crystal  symmetry  case  functional  result
GeTaCSn  P3m1  -  GGA-PBEsol  mean atomic volume 18.4 Å³/atom
Pb3Ge3WO12  R3  +2% biaxial strain in the (0001) plane  PET-OMat-S (machine-learned potential)  strain energy 2.015 meV/atom; avg. in-plane stress (+ = tension) 0.845 GPa
quaternary Heusler MnCoNiSn  F-43m  -  GGA-PBE  mean atomic volume 13.8 Å³/atom
Zr2Fe2AsI  R3m  +2.4% shear strain between [1-100] and [0001]  SevenNet-l3i5 (machine-learned potential)  strain energy 1.193 meV/atom; shearing stress 0.855 GPa